Crystal, System, Theory, Remark, "ΔEf at the gate-electrode Fermi level, N2 and O2 molecules as references [eV]"
N on O's site in a stack of monoclinic HfO2(010) between TiN(001) electrodes with 3.7 more O per nm², "10.0 Å from the electrode's outer plane at interface 1, in the monoclinic HfO2, at a site bonded to 3 Hf, 9.4×10¹³ per cm²", LAK, one site in one model; not checked against measurements, 4.15